Simulation summary

Within rVV10, the Sc₃NiZn₂ (010) surface in #65 (20.6 Å thick film) (remark: doubtful: it includes the strain energy of another functional's geometry) is found to have a specific surface energy of 1.5 J/m2.
Fe substituting for Ni in Nb4NiInC2 in P-6m2 (1 in 4) was studied in PET-OMat-S (machine-learned potential), where its substitution energy E_sub equals 0.5 eV.
A 2D sheet of MoTe₂ in #187 (thickness of 4 layers) was studied in r²SCAN+rVV10, where its ⟨d_NN⟩ equals 2.720 angstrom, its thickness between the outermost atoms equals 25.56 angstrom and its average spacing between adjacent layers equals 7.325 angstrom.
Hf₂Nb₂In in #139 was studied in vdW-DF2, where its average DOS within approximately ±0.4 eV of the Fermi level equals 0.907 states/eV per atom.